compound  symmetry  case  functional  remark  result
orthorhombic MnNbTaB$_{4}$  Imm2  point defect Zr$_{Ta}$, site fraction 1/5  r2SCAN  -  density of states N(E) averaged over approximately E$_{F}$ ± 0.4 eV 0.230 states/eV per atom; spin polarization near the Fermi level -6.05 %; total magnetization of the cell 12.91 Bohr magnetons; largest local magnetic moment (spin contribution) 2.809 Bohr magnetons
monoclinic Ga$_{2}$CuSc$_{2}$  C2/m  -  r2SCAN  -  minimum atomic pair distance r$_{min}$ 2.389 Å
tetragonal PdNb$_{2}$Si$_{2}$  P4/mbm  (1 0 0) surface plane, d$_{slab}$ = 15.9 Å  r²SCAN+SOC  -  density of states N(E) averaged over approximately E$_{F}$ ± 0.2 eV 0.686 states/eV per atom
orthorhombic SbSBr  Pnma  neutral point defect S$_{Sb}$, 24-atom supercell  r²SCANh  -  calculated electronic gap between occupied and empty levels 0.862 eV; total magnetization of the cell 1 Bohr magnetons; largest local magnetic moment (spin contribution) 0.301 Bohr magnetons
Zr3Zn4In2  C2/m  (001) surface, 14.7 Å film  r2SCAN  -  E$_{surf}$ 1.36 J/m2
monoclinic Na$_{3}$Fr$_{2}$I$_{5}$  C2/m  (0 1 0) surface plane, d$_{slab}$ = 4.9 Å  PBEsol  -  IP 5.33 eV
TaWMo5  I4mm  neutral Mo-on-Ta antisite, 35-atom cell, from the pure elements  SCAN+rVV10  doubtful: it includes the strain energy of another functional's geometry  ΔE$_{f}$ 0.64 eV
cubic ordered Hf$_{0.5}$Zr$_{0.5}$Cr$_{2}$  F$\bar{4}$3m  -  PBEsol  -  density of states N(E) averaged over approximately E$_{F}$ ± 0.4 eV 0.790 states/eV per atom
rhombohedral Y$_{3}$MgBa$_{3}$Se$_{8}$  R$\bar{3}$m  neutral point defect Se$_{i}$, 30-atom supercell  HSE06  -  density of states N(E) averaged over approximately E$_{F}$ ± 0.4 eV 0.226 states/eV per atom
Sc2In2GaN5  R-3m  neutral Ga-on-Sc antisite, 30-atom cell  PBEsol  -  calculated largest gap near E$_{F}$ 1.577 eV; calculated electronic gap between occupied and empty levels 1.577 eV
Rh4Co5  I4/mmm  (110) surface, 10.8 Å film  rMS-RPBEl  -  magnetic moment per atom 1.38 μB/atom
rhombohedral Al$_{9}$CaSr$_{2}$  R$\bar{3}$m  point defect Ba$_{Sr}$, site fraction 1/8  r²SCAN+SOC  -  density of states N(E) averaged over approximately E$_{F}$ ± 0.4 eV 0.375 states/eV per atom
tetragonal ordered In$_{0.5}$Ga$_{0.5}$As  I$\bar{4}$2d  (1 1 0) surface plane, d$_{slab}$ = 12.5 Å  HSE06  -  CBM depth below vacuum 3.89 eV
rhombohedral Sn$_{3}$Au$_{3}$In  R$\bar{3}$  (0001) surface plane, d$_{slab}$ = 11.9 Å  SCAN+rVV10  doubtful: it includes the strain energy of another functional's geometry  E$_{surf}$ 0.54 J/m2
Cs2KRbTeSe5  Cm  -  HSE06  -  crystal density 4.051 g/cm³; ⟨d$_{NN}$⟩ 2.883 Å; lattice constant a 11.09 Å; lattice constant b 8.145 Å; c 8.289 Å; lattice angle β of the conventional cell 90.59 degrees
Sc10Sb3As3  P-62m  Sn substituting for As, 1 in 6  r²SCAN+SOC  -  density of states N(E) averaged over approximately E$_{F}$ ± 0.4 eV 0.753 states/eV per atom
CoMnBaP$_{2}$  -  (100) film, ~8 Å thick, outermost Mn replaced by Ni  r2SCAN  doubtful  density of states N(E) averaged over approximately E$_{F}$ ± 0.2 eV 0.404 states/eV per atom; spin polarization near the Fermi level -20.72 %; largest local magnetic moment (spin contribution) 2.902 Bohr magnetons
TiVO4  Pmma  (110) surface, 6.6 Å film  HSE06  doubtful: it includes the strain energy of another functional's geometry  E$_{surf}$ 1.04 J/m2
monoclinic SbVO$_{4}$  P2$_{1}$/c  (0 0 1) surface plane, d$_{slab}$ = 5.2 Å  WC  not the ground state  IP 6.28 eV
tetragonal Pd$_{4}$Sr$_{2}$PAs$_{3}$  P$\bar{4}$m2  -  PBEsol  -  density of states N(E) averaged over approximately E$_{F}$ ± 0.4 eV 0.491 states/eV per atom
rhombohedral Bi$_{3}$Zn$_{3}$MgK  R3m  -  PET-OMat-S (machine-learned potential)  doubtful: the cell and its end members may not have kept one structure  energy of mixing ΔE$_{mix}$ (reference states: KMg$_{4}$Bi$_{3}$ and KZn$_{4}$Bi$_{3}$, both in space group R$\bar{3}$m) -6.218 meV atom⁻¹
hexagonal Lu$_{5}$Ge$_{3}$O  P6$_{3}$/mcm  neutral point defect V$_{Ge}$, relative to the pure elements, supercell of 36 atoms  AM05  doubtful: it includes the strain energy of another functional's geometry  ΔE$_{f}$ 3.80 eV
monoclinic NbCa$_{2}$N$_{3}$  C2/c  (0 0 1) surface plane, d$_{slab}$ = 5.3 Å  HSE06  -  calculated bandgap 2.71 eV
monoclinic SnCa$_{2}$Te$_{3}$  C2/m  point defect Bi$_{Sn}$, site fraction 1/5  PBEsol  -  calculated largest gap near E$_{F}$ 0.956 eV; calculated electronic gap between occupied and empty levels 0.000 eV
tetragonal In$_{2}$CuAuTe$_{4}$  I$\bar{4}$  point defect Cd$_{Au}$, site fraction 1/5  r²SCAN+SOC  doubtful: it includes the strain energy of another functional's geometry  substitutional energy -0.34 eV
trigonal ordered SnTe$_{0.25}$S$_{1.75}$  P3m1  sheet, 2L  LDA  doubtful  CBM depth below vacuum 5.88 eV
tetragonal InPd$_{2}$Mg$_{3}$  P4/mmm  (1 1 0) surface plane, d$_{slab}$ = 8.7 Å  r²SCAN+SOC  -  E$_{surf}$ 1.05 J/m2
monoclinic RuLaCa$_{2}$O$_{6}$  Pc  point defect Na$_{Ca}$ (6-fold site), site fraction 1/8  PBEsol  not the ground state  total magnetization of the cell 11 Bohr magnetons; largest local magnetic moment (spin contribution) 1.527 Bohr magnetons
AlB2-type VB2  P6/mmm  -  HSEsol  -  density of states N(E) averaged over approximately E$_{F}$ ± 0.4 eV 0.284 states/eV per atom
monoclinic Al$_{3}$In$_{3}$As$_{2}$Sb$_{4}$  Cm  neutral point defect V$_{Al}$ (next to 2 As and 2 Sb), relative to the pure elements, supercell of 36 atoms  vdW-DF2  doubtful: it includes the strain energy of another functional's geometry  ΔE$_{f}$ 1.22 eV
hexagonal Zn$_{5}$Pd  P$\bar{6}$2m  -  HSE06  -  density of states N(E) averaged over approximately E$_{F}$ ± 0.2 eV 0.222 states/eV per atom
cubic Pt$_{3}$V  Pm$\bar{3}$m  point defect Ir$_{Pt}$, site fraction 1/24  PET-OMat-S (machine-learned potential)  -  substitutional energy 0.10 eV